| crystal | system | method | remark | result |
|---|---|---|---|---|
| InAlP2, P-4m2 phase, with 3.12% of P replaced by Te (6.8 × 10^20 cm^-3) | periodically doped ordered alloy, neutral impurities, r2SCAN cell parameters from before doping, excluding SOC | TASK on r2SCAN geometries | the same calculation in HSE06 missed its lab check; the sampled k-points may miss some valleys | EF relative to the VB edge 2.686 eV; electron optical effective mass 0.450 m₀; bare free-carrier plasmon energy 1.44 eV |
| In2O3 (Ia-3) with Hf on 1.56% of the In sites (4.8×10²⁰ cm⁻³) | periodic array of neutral dopants, site beside 6 O, at the undoped r2SCAN lattice, site symmetry 2, no spin-orbit coupling | LAK on r2SCAN geometries | the same calculation in HSE06 missed its lab check; another form is close in energy, and other methods may prefer it | EF relative to the VB edge 2.755 eV; increase in the optical gap ΔEg,opt 0.846 eV; electron optical effective mass 0.339 m₀; bare free-carrier plasmon energy 1.39 eV |
| wurtzite CdS (P63mc) with Al on 6.25% of the Cd sites (1.2×10²¹ cm⁻³) | periodic array of neutral dopants, at the undoped r2SCAN+rVV10 lattice, no spin-orbit coupling | TASK on r2SCAN geometries | the same calculation in HSE06 missed its lab check; the Fermi level is uncertain | EF relative to the VB edge 3.834 eV; increase in the optical gap ΔEg,opt 1.158 eV |
| Se-doped InSb (F-43m, 2.3×10²⁰ cm⁻³, 1.56% of Sb sites substituted) | ordered neutral dopants, r2SCAN+rVV10 lattice parameters of the pristine host, spin-orbit coupling neglected | DFT (r2SCAN) | the same calculation in HSE06 missed its lab check; the band is ill-defined at some k-points; the Fermi level is uncertain; the sampled k-points may miss some valleys | EF relative to the VB edge 0.931 eV; increase in the optical gap ΔEg,opt 0.872 eV |
| BAs (F-43m) with Ge on 6.25% of the B sites (2.3×10²¹ cm⁻³) | periodic array of neutral dopants, at the undoped r2SCAN lattice, no spin-orbit coupling | LAK on r2SCAN geometries | the same calculation in HSE06 missed its lab check; the Fermi level is uncertain | EF relative to the VB edge 1.987 eV |
| MgZnO2 (Pmc21) with Nb on 12.5% of the Mg sites (2.6×10²¹ cm⁻³) | ordered alloy, periodic array of neutral dopants, at the undoped r2SCAN lattice, no spin-orbit coupling | LAK on r2SCAN geometries | the same calculation in HSE06 missed its lab check | EF relative to the VB edge 4.432 eV; increase in the optical gap ΔEg,opt 1.594 eV; electron optical effective mass 0.615 m₀; bare free-carrier plasmon energy 2.44 eV |
| Br-doped CdTe (F-43m, 9.0×10²⁰ cm⁻³, 6.25% of Te sites substituted) | ordered neutral dopants, r2SCAN+rVV10 lattice parameters of the pristine host, spin-orbit coupling neglected | LAK on r2SCAN geometries | the same calculation in HSE06 missed its lab check; the Fermi level is uncertain; the sampled k-points may miss some valleys | EF relative to the VB edge 2.388 eV; increase in the optical gap ΔEg,opt 1.089 eV |
| Te-doped AlP (F-43m, 3.8×10²⁰ cm⁻³, 1.56% of P sites substituted) | periodic neutral impurities, r2SCAN lattice of the undoped host, spin-orbit coupling neglected | DFT (r2SCAN) | the same calculation in HSE06 missed its lab check | EF relative to the VB edge 2.140 eV; electron optical effective mass 0.383 m₀; bare free-carrier plasmon energy 1.17 eV |
| F-43m BAs with [Ge_B] = 1.1×10²¹ cm⁻³ (3.12% of B sites) | periodic neutral impurities, r2SCAN lattice of the undoped host, spin-orbit coupling neglected | TASK on r2SCAN geometries | the same calculation in HSE06 missed its lab check | EF relative to the VB edge 1.770 eV; electron optical effective mass 0.359 m₀; bare free-carrier plasmon energy 2.09 eV |
| C-doped BP (F-43m, 6.7×10²⁰ cm⁻³, 1.56% of B sites substituted) | periodic neutral impurities, r2SCAN lattice of the undoped host, spin-orbit coupling neglected | LAK on r2SCAN geometries | the same calculation in HSE06 missed its lab check; the Fermi level is uncertain | EF relative to the VB edge 1.838 eV |
| rhombohedral (R3m) InGaZnO4 in which 4% of the Zn is replaced by Hf ([Hf] = 4.9×10²⁰ cm⁻³) | crystal with separate Ga and Zn layers, neutral dopants in a periodic supercell, undoped r2SCAN lattice parameters, without SOC | LAK on r2SCAN geometries | the same calculation in HSE06 missed its lab check | EF relative to the VB edge 3.073 eV; increase in the optical gap ΔEg,opt 1.105 eV; electron optical effective mass 0.416 m₀; bare free-carrier plasmon energy 1.80 eV |
| cubic BN (F-43m) with Sn on 3.12% of the B sites (2.7×10²¹ cm⁻³) | periodic array of neutral dopants, at the undoped r2SCAN lattice, no spin-orbit coupling | LAK on r2SCAN geometries | the same calculation in HSE06 missed its lab check | EF relative to the VB edge 5.942 eV; electron optical effective mass 0.495 m₀; bare free-carrier plasmon energy 2.72 eV |
| α-Ga2O3:F (R-3c) with F_O on 2.08% of O sites, 1.3×10²¹ cm⁻³ | periodic neutral impurities, r2SCAN lattice of the undoped host, spin-orbit coupling neglected | DFT (r2SCAN) | the same calculation in HSE06 missed its lab check | EF relative to the VB edge 4.724 eV; electron optical effective mass 0.440 m₀; bare free-carrier plasmon energy 2.02 eV |